breithauptite (NiSb) in P63/mmc, (11-20) surface, 7.8 Å film / CHGNet 0.3.0 (machine-learned potential) / γ_surf 0.5 J m-2